DFT results

When a Ge substitutional on Ti (Ge_Ti) in B1 titanium(IV) carbide (site fraction 1/16) is calculated with r²SCAN+SOC, the ΔE_sub is 6.25 eV.